Stillinger-Weber (force field) gives trigonal Zn8S5Se3 (space group P3m1) (-1% biaxial strain parallel to (0001)) an E_strained − E_unstrained of 1.738 meV atom⁻¹ and an average in-plane normal stress (+ tensile, − compressive) of -1.354 GPa. DFT-PBEsol predicts that lacunar spinel Mo4GaSe8 (-2.4% biaxial strain parallel to (110)) has a largest atomic spin magnetic moment of 0.136 μB, an E_strained − E_unstrained of 8.661 meV atom⁻¹ and an average in-plane normal stress (+ tensile, − compressive) of -3.859 GPa. vdW-DF-cx predicts that tetragonal cupric oxide (space group P42/mmc) has a density of states N(E) averaged over approximately EF ± 0.2 eV of 0.565 states/eV per atom and a mean magnitude of the group velocity on the Fermi surface of 2.922 10⁵ m/s. PBE+D3(BJ) predicts that trigonal SnTeSeO8 (space group P3m1) (remark: doubtful) has a direction-averaged hole mass mh (harmonic mean) of 4.445 m₀. MACE-MPA-0 (machine-learned potential) predicts that hexagonal V2InC (space group P63/mmc) (-1.5% uniaxial deformation along [1-100]) has an E_strained − E_unstrained of 2.161 meV atom⁻¹ and a σ (uniaxial, tension positive) of -3.423 GPa. DFT-PBEsol predicts that cubic CaP6 (space group Pm-3m) has a formation energy of 0.6 eV/atom. LAK gives monoclinic NbVO5 (space group Cm) (-1.5% biaxial strain parallel to (001)) a me* of 1.66 m₀. HSEsol gives cubic BaSrHfTiO6 (space group F-43m) a theoretical energy band gap of 3.9 eV. rVV10 gives hexagonal InBN2 (space group P-6m2) (remark: doubtful) a unit-cell edge length c of 6.784 Å. DFT (r2SCAN) predicts that In2AlSb3 (space group P3m1) has an isotropic shear modulus μ (Hill approximation) of 25.78 GPa, a Young's modulus E in the Hill approximation of 65.55 GPa, an elastic modulus C11 of 86.80 GPa, an elastic modulus C12 of 30.70 GPa and an elastic modulus C13 of 25.66 GPa. WC gives cubic titanium nitride (space group F-43m) a formation energy of -1.6 eV/atom. In the lab, TiN (cubic, Fm-3m) shows a formation enthalpy of -338.1 kJ/mol (298 K). optB86b-vdW predicts that hexagonal germanium telluride (space group P63/mmc) (using the SnTe cell parameters) has a me* of 0.13 m₀. PBE+rVV10L gives hexagonal TaNbP2 (space group P-6m2) a formation energy of -1.0 eV/atom. DFT-PBE predicts that trigonal Al2NP (space group P3m1) has a bulk modulus K of 111 GPa. LAK gives Sn3SiC4 (space group P-43m) (-1.6% biaxial strain in the (001) plane) a theoretical lowest direct bandgap of 2.248 eV. SevenNet-0 (machine-learned potential) predicts that trigonal Al3P2As (space group P3m1) has a formation energy of -0.6 eV/atom.